V_O filled by two H in amorphous In-Ga-Zn-O, In:Ga:Zn = 2:1:2
functional: DD-PBE0
remark: a learned potential made the glass; not checked against measurements
std. dev. of ΔE_r per H over sites, vacancy filled from H2 gas, charge 0 when empty and 0 when filled, Fermi level at the conduction band minimum: 0.21 eV
std. dev. of ΔE_r per H over sites, vacancy filled from H2 gas, charge +2 when empty and 0 when filled, Fermi level at the conduction band minimum: 0.30 eV